compound & symmetry & theory & remark & result \\
\hline
ZnMnP2O7 & P-1, no. 2 & r²SCAN+U & - & theoretical minimum direct band gap 4.01 eV \\
K2CaZnBi2 & Ibam & r²SCAN+rVV10 & - & theoretical minimum direct band gap 0.99 eV; theoretical E_g^SOC 0.58 eV \\
C18H4F10N2O & P1 & hybrid DFT (HSE06) & - & theoretical minimum direct band gap 2.46 eV; theoretical E_g^SOC 2.43 eV \\
CsRb3Au4 & R-3m, no. 166 & hybrid DFT (HSE06) & - & theoretical minimum direct band gap 1.80 eV; theoretical E_g^SOC 0.52 eV; theoretical min. direct gap (incl. SOC) 1.37 eV \\
AgNiSe3 & C2/m, no. 12 & hybrid DFT (HSE06) & - & theoretical minimum direct band gap 0.20 eV \\
BaAl2Te4 & P4/nbm & hybrid DFT (HSE06) & - & theoretical minimum direct band gap 2.26 eV; theoretical E_g^SOC 2.00 eV; theoretical min. direct gap (incl. SOC) 2.00 eV \\
Sr2GaWO6 & P21/c, no. 14 & r²SCAN+U & - & theoretical minimum direct band gap 1.38 eV; theoretical E_g^SOC 1.36 eV \\
RbAg2AsSe4 & I222, no. 23 & hybrid DFT (HSE06) & - & theoretical minimum direct band gap 0.73 eV; theoretical E_g^SOC 0.74 eV; theoretical min. direct gap (incl. SOC) 0.74 eV \\
BaUON2 & P4/mmm, no. 123 & hybrid DFT (HSE06) & - & theoretical minimum direct band gap 1.44 eV; theoretical E_g^SOC 1.13 eV; theoretical min. direct gap (incl. SOC) 1.13 eV \\
Fr2KSbI6 & Fm-3m, no. 225 & hybrid DFT (HSE06) & - & theoretical minimum direct band gap 2.99 eV; theoretical E_g^SOC 2.76 eV; theoretical min. direct gap (incl. SOC) 2.76 eV \\
Sr3In2O5Br2 & I4/mmm, no. 139 & hybrid DFT (HSE06) & - & theoretical minimum direct band gap 4.22 eV; theoretical E_g^SOC 3.22 eV \\
RbBaCoH6 & F-43m, no. 216 & hybrid DFT (HSE06) & - & theoretical minimum direct band gap 4.30 eV; theoretical E_g^SOC 4.19 eV \\
K3TeS2 & P-62m, no. 189 & hybrid DFT (HSE06) & - & theoretical minimum direct band gap 1.84 eV; theoretical E_g^SOC 0.88 eV; theoretical min. direct gap (incl. SOC) 1.84 eV \\
Gd2SiCl2 & P-3m1, no. 164 & hybrid DFT (HSE06) & - & theoretical minimum direct band gap 0.32 eV \\
CdFeNpO6 & P42nm, no. 102 & hybrid DFT (HSE06) & - & theoretical minimum direct band gap 2.41 eV; theoretical E_g^SOC 2.18 eV \\
cobaltous perchlorate (Co(ClO4)2) & R-3, no. 148 & r²SCAN+rVV10 & - & theoretical minimum direct band gap 1.92 eV \\
CaSnIrO6 & P-31c, no. 163 & hybrid DFT (HSE06) & - & theoretical minimum direct band gap 1.84 eV \\
AgBi4F13 & I-4, no. 82 & hybrid DFT (HSE06) & - & theoretical minimum direct band gap 5.74 eV; theoretical E_g^SOC 4.81 eV; theoretical min. direct gap (incl. SOC) 4.85 eV \\
EuY2F8 & Cm, no. 8 & DFT (r2SCAN) & - & theoretical minimum direct band gap 1.54 eV \\
Fr2AuAs & Cmcm & r²SCAN+rVV10 & - & theoretical minimum direct band gap 1.02 eV; theoretical E_g^SOC 0.89 eV; theoretical min. direct gap (incl. SOC) 1.00 eV \\
Mn2SnS4 & Fd-3m & hybrid DFT (HSE06) & - & theoretical minimum direct band gap 0.59 eV \\
C13H13BrF3NO5 & P-1, no. 2 & hybrid DFT (HSE06) & - & theoretical minimum direct band gap 4.65 eV; theoretical E_g^SOC 4.61 eV \\
CsK2CrO4 & I-42m & hybrid DFT (HSE06) & - & theoretical minimum direct band gap 2.56 eV \\
GeSbCl & P2/m, no. 10 & r²SCAN+rVV10 & - & theoretical minimum direct band gap 0.96 eV; theoretical E_g^SOC 0.83 eV \\
ErVF6 & Fm-3m, no. 225 & hybrid DFT (HSE06) & 4f levels left out & theoretical minimum direct band gap 3.72 eV \\
K5NaH6 & C2/m & DFT (r2SCAN) & - & theoretical minimum direct band gap 3.75 eV \\
C17H13NO5 & P-1 & hybrid DFT (HSE06) & - & theoretical minimum direct band gap 2.81 eV; theoretical E_g^SOC 2.74 eV \\
LiCa2CoN2 & P42/mnm, no. 136 & hybrid DFT (HSE06) & - & theoretical minimum direct band gap 2.29 eV \\
layered lithium iron dioxide & - & hybrid DFT (HSE06) & - & theoretical minimum direct band gap 3.00 eV \\
BaCu2V2O8 & I-42d, no. 122 & hybrid DFT (HSE06) & - & theoretical minimum direct band gap 3.62 eV \\
Ba4CaSe5 & R-3m, no. 166 & hybrid DFT (HSE06) & - & theoretical minimum direct band gap 3.11 eV; theoretical E_g^SOC 2.59 eV; theoretical min. direct gap (incl. SOC) 2.94 eV \\
X2-scandium monosilicate & - & GW (G0W0 from r²SCAN) & - & theoretical minimum direct band gap 7.52 eV; spectral weight of the quasiparticle peak at the VBM 0.77; quasiparticle weight at the conduction band minimum 0.79 \\